Computed values

r²SCAN run on Cu₂CoSiTe₄ in #121 (remark: not the ground state) finished: electronic DOS in a window of about ±0.2 eV centered on the Fermi energy = 0.212 states/eV per atom, spin polarization around the Fermi energy = -67.03 %, maximum site-projected spin moment = 2.268 μB
LDA run on ScGe₂ in #63 finished: electronic DOS in a window of about ±0.2 eV centered on the Fermi energy = 0.408 states/eV per atom